{"formula": "pristine amorphous Al₂O₃", "case": "reaction Ru(tmm)(CO)3 → Ru(tmm)(CO)2* + CO (Ru(tmm)(CO)3 = tricarbonyl(trimethylenemethane)ruthenium), A = 1.11 nm², P = 10 Pa", "xc": "transition-state theory on optB88-vdW//r2SCAN+rVV10", "remark": "r2SCAN+rVV10 missed its lab check on sticking probabilities; one patch of a glass that a learned potential made; the adsorbed molecule has a nearly broken bond", "log10(net TOF / s⁻¹) at 150 °C, without competing reactions": -0.7, "log10(net TOF / s⁻¹) at 250 °C, without competing reactions": 1.1, "log10(net TOF / s⁻¹) at 350 °C, without competing reactions": 1.0, "log10(net TOF / s⁻¹) at 450 °C, without competing reactions": 1.0}
{"formula": "amorphous SiO₂ with 4.1 OH/nm²", "case": "reaction O-[C5H10F3Si]* + HfCl4 → O-HfCl3* + [C5H10F3Si]Cl at a full inhibitor layer of (dimethylamino)dimethyl(3,3,3-trifluoropropyl)silane (bound by SiMe2(C2H4CF3)(NMe2) + H* → SiC5H10F3* + C2H7N; 2.1 per nm²), less one molecule per cell,, A = 1.45 nm², P = 10 Pa", "xc": "transition-state theory on r2SCAN+rVV10", "remark": "not checked against measurements; one patch of a glass that a learned potential made; the slab has a lower form; with estimated vibrations", "log10(net TOF / s⁻¹) at 150 °C, without competing reactions": -5.5, "log10(net TOF / s⁻¹) at 250 °C, without competing reactions": -4.6, "log10(net TOF / s⁻¹) at 350 °C, without competing reactions": -4.0}
{"formula": "bare W(110)", "case": "reaction HfCl4 → HfCl3* + Cl* at a full inhibitor layer of imidazole (bound by imidazole → C3H3N2* + ½ H2; 6.1 per nm²), less one molecule per cell,, 1.48 nm² cell, gas at 10 Pa", "xc": "transition-state theory on optB88-vdW//r2SCAN+rVV10", "remark": "not checked against measurements; an unconfirmed saddle; the inhibitors move aside, over an unknown barrier; the product can fall back, so it assumes a further step that takes 1 s; with estimated vibrations", "log10(net TOF / s⁻¹) at 150 °C, without competing reactions": -0.6, "log10(net TOF / s⁻¹) at 250 °C, without competing reactions": -2.7, "log10(net TOF / s⁻¹) at 350 °C, without competing reactions": -4.5}
{"formula": "amorphous HfO2 with 6.7 OH per nm²", "case": "reaction GaCl3 → GaCl2* + Cl* at a full inhibitor layer of aniline (bound by aniline + OH* → C6H6N* + H2O; 4.2 per nm²), 1.19 nm² cell, gas at 10 Pa", "xc": "transition-state theory on HSE06-D3(BJ)//r2SCAN+rVV10", "remark": "not checked against measurements; from a constrained structure, not a true saddle; one patch of a glass that a learned potential made; the constraint may raise the top; the product can fall back, so it assumes a further step that takes 1 s; with estimated vibrations", "log10(net TOF / s⁻¹) at 150 °C, without competing reactions": -10.9, "log10(net TOF / s⁻¹) at 250 °C, without competing reactions": -11.4, "log10(net TOF / s⁻¹) at 350 °C, without competing reactions": -11.7}